Simulation summary

Q: What does r2SCAN+rVV10 give for B3-type AlN with Sc at 27.1% cation-site occupancy (stress-free, one quasi-random Al35Sc13N48 cell) (remark: the same calculation in HSE06 missed its lab check)?
A: The theoretical band gap (counting any defect levels) is 3.37 eV.

Q: What does r2SCAN+rVV10 give for NF3 on an initially clean (10-10) surface of AlN (coverage 1.08 per nm², intact) (remark: not checked against measurements; at best metastable, as a reacted form is lower in r2SCAN+rVV10)?
A: The E_ads (negative for stable adsorption) is -0.54 eV.